Calculated properties

gas-phase metathesis reaction Sn(N(CH3)2)4 + BH3 ⟶ SnH(N(CH3)2)3 + BH2N(CH3)2 | PBE0-D3(BJ)//ωB97X-D3(BJ) (remark: not checked against measurements) | ΔH_rxn at 298 K: -170.9 kJ/mol
hydroxylated α-cristobalite SiO2(101) (single silanols, 4.9 OH/nm²), S atom (in C8H21HfN2S; bonded to H and Hf; accepting an H bond from O) of the adsorbed product of the step O-Hf(NEt2)3* + H2S → O-Hf(NEt2)2(SH)* + HNEt2 (earlier: Hf(NEt2)4 binds at O-H and loses NEt2 as HNEt2), surface concentration Γ = 0.61 nm⁻² | r²SCAN ΔSCF on r²SCAN+rVV10 geometries (remark: its lab check passed, but had no case like this; the product may have lower forms) | S 2p3/2 core ionization energy (relative to the vacuum level of the surface with no adsorbate, calibrated using one experimental peak): 167.44 eV
decomposition of surface-bound HCOOH to surface-bound COOH and H on Ir(211) with 9.1 coadsorbed CO per nm², slab cell with a surface area of 1.09 nm² | RPBE//rev-vdW-DF2 (remark: any barrier to entering the layer is left out) | transition-state energy relative to the gas-phase reactant: 1.44 eV
Ir_i in amorphous Nb2O5, q = +1 e, averaged over the simulation cells | r²SCAN (remark: not checked against measurements; a learned potential made the glass) | migration energy barrier to a distance of 10 Å, referenced to the lowest site: 2.34 eV
bare Mo(110) surface, band of the symmetric Mo-C stretch of C bonded to three Mo, O and Ru (mixed with the antisymmetric Ru-C stretch of C bonded to three Mo, O and Ru; the lower in wavenumber of 2 such; one mode per cell) at the reacting site after the step Ru(dmbd)(CO)3 → Ru(dmbd)(CO)2* + CO* (dmbd = 2,3-dimethylbutadiene), 1.1 nm² per periodic cell | PBEsol (remark: such values missed their lab check in r2SCAN+rVV10; the product may have lower forms) | vibrational frequency in the harmonic approximation: 551 cm⁻¹
initially clean asymmetric-dimer Ge(100)-p(2×2) with HBr added to a coverage of 4.7 × 10¹⁴ cm⁻², recoil ejection of Br from the surface, PKA: outermost Br with 1 Br–Ge bond to the surface, E_PKA = 3.991 eV, direction: outward normal, cell: 1.28 nm², temperature: 0 K, one trajectory | r²SCAN molecular dynamics | restoring force on Br at 18.39 fs: 2.07 eV/Å | restoring force on Br at 38.19 fs: 1.82 eV/Å | restoring force on Br at 60.19 fs: 1.49 eV/Å | restoring force on Br at 90.99 fs: 0.94 eV/Å | restoring force on Br at 132.79 fs: 0.34 eV/Å
GaN, F–Be complex (F(i)–Be(Ga)), charge -1, Cs symmetry, local vibrational mode: the 5th highest of 7, in a phonon gap | r²SCAN (remark: its lab check passed, but had no case like this) | vibrational frequency in the harmonic approximation: 508 cm⁻¹
clean Si(100) (p(2×2), buckled dimers), one impact of a neutral 5 eV F atom, launched straight down at a 0 K slab, toward a spot 0.1 Å from the highest Si atom, on a line 0.10 Å from a top Si and 1.82 Å from another Si 1.4 Å below the top | r²SCAN molecular dynamics (remark: not checked against measurements; one trajectory, not a mean) | relaxed depth of the F that stays below the host's highest atom, negative above it: -0.6 Å | number of the slab's bonds left broken between the atoms that remain, after relaxing: 1 | count of newly formed bonds among the remaining slab atoms after relaxation: 1
corundum (Al2O3), Ru at an interstitial site (Ru(i)), charge 0, spin 1, about S6 symmetry, nucleus: Al with 6 O at 1.84 to 2.13 Å and 1 Ru at 2.20 Å, 2.2 Å from the atom with the most spin, mean of 2 alike | HSE06 (remark: the ground state is unsure; the isotropic part lacks core polarization) | ²⁷Al principal hyperfine constant Aii (smallest in magnitude): -24.8 MHz | principal ²⁷Al hyperfine coupling of second-largest magnitude: -27.2 MHz | largest-magnitude principal value of the ²⁷Al hyperfine tensor: -27.2 MHz
wurtzite BeO, vacancy–F complex (VO–FO), charge +1, atom: Be with 2 O at 1.60 Å and 1 F at 2.09 Å, 1.4 Å from the defect | r²SCAN ΔSCF (remark: such values missed their lab check, which had only other elements; functionals differ on Be's initial-state shifts) | initial-state contribution to the Be 1s core-level shift relative to the perfect crystal: 1.26 eV | final-state term of the Be 1s CLS (referenced to the defect-free bulk): -0.71 eV
gaseous BCl2(OPh), name: dichloro(phenoxy)borane | G0W0@ωB97X-D3(BJ)//ωB97X-D3(BJ) | binding energy of occupied level 1 counted down from the HOMO, degenerate levels counted once: 9.3 eV | binding energy of occupied level 2 counted down from the HOMO, degenerate levels counted once: 9.7 eV | binding energy of occupied level 3 counted down from the HOMO, degenerate levels counted once: 11.7 eV | binding energy of occupied level 4 counted down from the HOMO, degenerate levels counted once: 12.0 eV | binding energy of occupied level 5 counted down from the HOMO, degenerate levels counted once: 12.1 eV | binding energy of occupied level 6 counted down from the HOMO, degenerate levels counted once: 12.6 eV
(benzene)(1,3-cyclohexadiene)ruthenium adsorbed on bare RuAl(110), molecularly adsorbed at 1.00 per nm² | r²SCAN+rVV10 (remark: partly dissociated, with a bond stretched by over 18%; at best metastable, as a reacted form is lower in r2SCAN+rVV10) | largest change in d(C–H) from the free to the adsorbed molecule: 0.016 Å